Task: estimate the r2SCAN+rVV10 result for Ge on the P site (Ge_P) (site 3 of 8) in In₂GaAlP₄ [#6] (sublattice concentration 1/16) (remark: doubtful).
Answer: total magnetic moment per cell 0.386 Bohr magnetons and largest on-site spin moment 0.086 Bohr magnetons

Q: What does HSE06 give for As substituting for Si (site 2 of 2) in Pt4Ni2GeSi2 [Pm] (1 in 8)?
A: The average DOS within approximately ±0.4 eV of the Fermi level is 0.134 states/eV per atom.

Q: What does r2SCAN+rVV10 give for a neutral interstitial F atom (Fᵢ) in Cd₂Sn₃ZnO₆ [#8] (relative to the pure elements, supercell of 24 atoms)?
A: The defect formation energy is -3.18 eV.

Q: What does PBEsol give for Ga substituting for Si (site 3 of 3) in Sr2MnPt3Si4 [P-4m2] (12.5% Ga)?
A: The average DOS within approximately ±0.4 eV of the Fermi level is 0.543 states/eV per atom, the spin polarization near the Fermi level is -5.82 %, the total magnetic moment per cell is 5.667 Bohr magnetons and the largest on-site spin moment is 2.904 Bohr magnetons.

Task: estimate the r2SCAN result for a neutral interstitial Li atom (Liᵢ) in CsNaPb₂Br₆ [#146] (30-atom supercell).
Answer: total magnetic moment per cell 1 Bohr magnetons and largest on-site spin moment 0.405 Bohr magnetons

Task: estimate the PBEsol result for Sc₆GeTe₅ [#12].
Answer: Debye temperature Θ_D from the average sound velocity 294.8 K

Task: estimate the HSE06 result for the (110) facet of Mn₂FePtNi₂ [#99] (7.7-Å-thick slab) (remark: doubtful: the run may have ended in a false, metastable or unconverged electronic or spin state).
Answer: net magnetic moment μ 2.29 μB per atom

Q: What does LDA give for the (110) surface of Y5PtZn4 [P4/mmm] (10.0 Å film)?
A: The average DOS within approximately ±0.2 eV of the Fermi level is 0.928 states/eV per atom.

Task: estimate the r2SCAN+D3(BJ) result for In on the Zn site (In_Zn) (site 5 of 5) in Mg₂Zn₅S₆Se [#160] (sublattice concentration 1/15) (remark: doubtful: the moment doesn't fit the electron count, so bands are partly filled on this k-mesh).
Answer: total magnetic moment per cell 0.875 Bohr magnetons and largest on-site spin moment 0.231 Bohr magnetons

Q: What does r2SCAN give for Pd5Cu2Sb [I4/mmm]?
A: The ΔE_f is -0.27 eV/atom.

Task: estimate the r2SCAN result for Ti₄AuZnC₂ [#187].
Answer: average DOS within approximately ±0.4 eV of the Fermi level 0.630 states/eV per atom

Task: estimate the HSE06 result for a neutral In-on-Rh antisite defect (In_Rh) in YRhPdIn [#216] (32-atom supercell).
Answer: average DOS within approximately ±0.4 eV of the Fermi level 0.448 states/eV per atom

Task: estimate the HSE06 result for a neutral Hg-on-Zn antisite (site 2 of 3) in CdHg3Zn3Te7 [R3m] (42-atom cell).
Answer: avg. 1NN radial relaxation around the defect (+ outward, − inward) 0.135 Å and largest host-atom relaxation distance 0.158 Å

Q: What does r2SCAN+D3(BJ) give for a 2D sheet of boron monoselenide [#42] (number of layers: 1)?
A: The CBM depth below vacuum is 2.87 eV.

Task: estimate the PET-OMAD-S (machine-learned potential) result for In₂Al₅GaP₆Sb₂ [#8].
Answer: bulk modulus 68 GPa

Q: What does r2SCAN give for a neutral vacant Mg site (Va_Mg) in Mg₂Rh [#139] (27-atom supercell)?
A: The avg. 1NN radial relaxation around the defect (+ outward, − inward) is -0.021 Å and the largest host-atom relaxation distance is 0.149 Å.